Q: What does r2SCAN+rVV10 on r2SCAN geometries give for one impact of a neutral 50 eV Ar atom on Si(111), with one CH3 on each top Si atom (incident along the normal, aimed at a point 0.1 Å from the highest Si atom, on a line that passes 0.96 Å from H 2.3 Å above the top and 0.99 Å from H 2.3 Å above the top, slab at 0 K) (remark: not checked against measurements; a longer run might end differently; one trajectory, not a mean)?
A: The energy of the relaxed slab containing the Ar, plus the ejecta at rest, minus that of the untouched slab and the free projectile is 12.17 eV.